Relaxed structures from a DFT study of these cases:
- an O vacancy with added 2 H near the interface of SiO2 on Si(001) (model 3)
- an O vacancy near the interface of SiO2 on Si(001) (model 3)

They can include metastable forms and reference structures, such as a clean host or a free molecule. Learned potentials proposed many of the starting structures, and made any amorphous part.

A periodic cell (H8O68Si133), relaxed in HSE06:
209
Lattice="10.8886 0 0 0 10.8886 0 0.5359 0.1607 30.0152" pbc="T T T"
O 2.824 8.188 0.175
O 8.323 2.709 0.27
Si 4.411 4.119 0.636
Si 1.671 7.097 0.624
Si 3.941 9.312 0.646
Si 1.295 1.289 0.729
Si 7.253 1.565 0.787
Si 7.468 7.385 0.798
Si 9.159 9.108 0.76
Si 9.437 3.777 0.852
Si 2.835 5.415 1.867
Si 2.827 0.026 1.985
Si 8.329 5.52 1.992
Si 0.101 8.204 1.984
Si 5.586 8.211 1.964
Si 5.676 2.773 2.063
Si 8.306 10.847 2.109
Si 0.05 2.617 2.189
Si 4.227 1.386 3.336
Si 1.496 4.088 3.332
Si 4.23 6.765 3.282
Si 6.982 4.164 3.412
Si 9.721 6.792 3.393
Si 1.459 9.564 3.364
Si 6.848 9.57 3.423
Si 9.634 1.269 3.532
Si 2.859 2.738 4.702
Si 0.17 5.434 4.747
Si 5.561 5.468 4.738
Si 2.856 8.153 4.65
Si 8.283 8.169 4.701
Si 5.534 0.046 4.773
Si 8.293 2.739 4.769
Si 0.146 10.847 4.827
Si 1.505 1.377 6.099
Si 6.915 1.396 6.12
Si 4.209 4.094 6.087
Si 9.683 4.078 6.105
Si 1.523 6.816 6.077
Si 6.933 6.825 6.092
Si 4.177 9.521 6.071
Si 9.631 9.496 6.121
Si 8.3 5.443 7.434
Si 11.019 8.145 7.443
Si 5.559 8.187 7.442
Si 2.839 10.885 7.447
Si 0.138 2.717 7.469
Si 5.561 2.748 7.465
Si 2.861 5.458 7.455
Si 8.284 10.899 7.457
Si 4.198 1.37 8.792
Si 9.649 1.362 8.831
Si 1.502 4.083 8.81
Si 6.94 4.099 8.815
Si 4.217 6.822 8.825
Si 9.666 6.785 8.8
Si 1.47 9.525 8.804
Si 6.908 9.551 8.812
Si 8.282 8.153 10.119
Si 2.868 2.73 10.168
Si 8.281 2.732 10.188
Si 11.02 5.423 10.161
Si 5.59 5.46 10.176
Si 2.835 8.185 10.176
Si 5.542 10.925 10.162
Si 11.011 10.877 10.177
Si 1.51 1.358 11.51
Si 6.872 1.398 11.545
Si 4.24 4.089 11.534
Si 9.659 4.09 11.542
Si 1.497 6.772 11.518
Si 6.952 6.823 11.534
Si 9.614 9.496 11.49
Si 4.185 9.579 11.529
Si 11.04 2.706 12.847
Si 10.948 8.087 12.821
Si 5.573 8.218 12.835
Si 8.206 10.842 12.809
Si 2.906 5.452 12.89
Si 8.299 5.453 12.915
Si 2.846 10.93 12.935
Si 5.558 2.774 12.981
Si 9.589 1.312 14.066
Si 1.425 9.443 14.104
Si 1.537 4.057 14.201
Si 4.289 6.867 14.225
Si 6.954 4.157 14.349
Si 9.637 6.795 14.314
Si 6.873 9.544 14.268
Si 4.196 1.412 14.372
Si 10.872 10.74 15.373
Si 8.369 2.679 15.524
Si 2.814 8.187 15.486
Si 11.078 5.393 15.557
Si 8.24 8.191 15.636
Si 3.016 2.975 15.717
Si 5.742 5.707 15.707
Si 5.574 10.93 15.701
O 1.041 0.855 16.118
Si 10.108 3.644 16.762
Si 1.754 6.593 16.834
Si 4.134 4.605 16.887
Si 3.99 9.632 16.877
Si 9.392 9.75 16.891
Si 7.277 1.178 16.954
Si 0.813 1.997 17.238
O 2.319 2.603 17.211
Si 6.898 7.124 17.244
O 2.947 5.638 17.392
O 8.355 10.914 17.405
H 3.075 10.546 17.613
H 4.661 3.943 18.089
H 9.708 4.049 18.122
O 1.046 7.26 18.133
O 9.978 9.028 18.242
O 6.848 2.023 18.281
Si 5.359 8.518 18.361
O 0.352 1.232 18.586
O 7.568 4.531 18.905
Si 10.624 7.71 18.935
O 9.563 6.48 18.957
Si 7.987 6.086 19.132
O 6.003 9.782 19.211
Si 6.983 3.124 19.467
O 4.741 7.51 19.511
O 5.502 3.328 20.099
Si 10.922 1.171 20.159
O 11.106 8.116 20.422
O 9.338 0.98 20.463
H 7.866 2.667 20.526
O 4.774 0.84 20.635
O 7.705 6.404 20.715
Si 5.653 10.383 20.677
O 0.531 2.564 20.78
O 0.75 10.738 20.776
O 3.116 2.819 21.047
Si 4.65 2.385 21.101
Si 4.519 7.685 21.109
O 1.564 4.917 21.431
Si 10.994 9.389 21.407
O 7.055 10.736 21.38
O 3.015 7.216 21.462
O 4.806 9.245 21.47
Si 1.686 3.297 21.628
Si 8.611 10.999 21.629
O 9.41 9.6 21.694
O 5.516 6.775 21.989
Si 7.002 6.179 22.16
Si 2.327 6.033 22.319
O 5.267 2.559 22.59
O 6.962 4.605 22.568
O 0.858 9.113 22.797
O 8.762 0.875 23.034
O 1.441 2.833 23.148
O 3.488 5.222 23.099
O 7.716 6.974 23.375
Si 6.212 3.502 23.501
O 1.366 6.65 23.455
H 1.911 3.259 23.87
Si 0.691 8.021 23.971
O 10.04 7.718 24.245
O 7.228 2.553 24.316
Si 8.101 1.201 24.461
O 5.332 4.286 24.611
Si 3.94 5.092 24.634
Si 8.597 7.226 24.707
O 7.184 10.826 24.939
O 2.754 4.22 25.322
O 4.112 6.543 25.308
O 1.357 8.573 25.313
O 9.323 1.473 25.482
O 8.726 5.832 25.535
O 7.989 8.397 25.657
O 5.468 8.813 25.724
H 2.832 10.562 25.845
Si 6.899 9.566 25.927
O 0.774 2.691 26.166
Si 4.575 7.636 26.411
Si 2.157 9.404 26.442
Si 10.166 2.233 26.622
Si 2.049 3.569 26.622
O 9.373 3.61 26.977
Si 8.988 5.188 26.998
O 3.273 8.366 27.039
O 3.141 2.622 27.334
O 5.329 4.135 27.421
O 6.928 10.178 27.432
O 5.423 6.813 27.527
O 1.641 4.767 27.612
O 1.123 9.938 27.569
O 10.205 6.019 27.699
O 10.352 1.155 27.826
O 5.378 1.435 27.763
O 7.628 5.355 27.847
Si 4.587 2.817 28.02
Si 6.044 5.432 28.106
Si 6.16 0.222 28.51
Si 0.589 5.518 28.576
Si 11.038 10.763 28.564
O 9.942 9.745 29.199
O 1.391 6.709 29.314
O 5.114 10.183 29.328
H 7.717 7.297 29.382
O 7.219 0.921 29.501
O 4.42 3.127 29.6
O 10.905 4.452 29.634
O 5.774 5.354 29.707
H 2.396 2.402 29.788
O 0.966 0.379 29.857
